{"compound": "YPt₃P", "space_group": "I4mm, no. 107", "method": "BEEF-vdW", "cell volume per atom [Å³ per atom]": 17.8}